When Fe2CrMn5Mo4 in C2/m, no. 12 is calculated with hybrid DFT (HSE06), the theoretical energy band gap is 0.00 eV.